Computed values

At the rev-vdW-DF2 level, parallel bilayer ZnBr₂ (CdI₂ prototype) in the laterally shifted AbC BcA stacking (stacking written from the bottom layer up, anion sites capitalized) (remark: not checked against measurements; sensitive to the choice of valence shells) shows a ΔE relative to AbC AbC stacking of 2.56 meV per unit cell and a spacing of the atomic planes bounding the van der Waals gap of 3.267 Å.
According to rev-vdW-DF2, the PtSSe-on-SnS₂ bilayer with the PtSSe layer ordered Se-Pt-S upward, in the intermediate stacking midway between AbC AbC and AbC BcA (sites labeled bottom to top, uppercase for anions and lowercase for cations, strained to the same lattice parameter) (remark: not checked against measurements; sensitive to the choice of valence shells) has a ΔE relative to AbC AbC stacking of 19.03 meV per unit cell and a spacing of the atomic planes bounding the van der Waals gap of 3.077 Å.